* CaNaAuGeS4 in #5, -1.5% (010) biaxial strain: mBEEF directional harmonic mean hole mass ⟨1/mh*⟩⁻¹ 0.985 mₑ
* AgAlGeO4 in #82: SCAN directional harmonic mean hole mass ⟨1/mh*⟩⁻¹ 3.630 mₑ
* Cs6TeSO8F2 in #216, +3% (111) biaxial strain: DFT (PBEsol) (remark: doubtful) directional harmonic mean hole mass ⟨1/mh*⟩⁻¹ 3.941 mₑ
* C10H10Br2N2 in #2, P = 3 GPa: rVV10 (remark: doubtful) directional harmonic mean hole mass ⟨1/mh*⟩⁻¹ 2.232 mₑ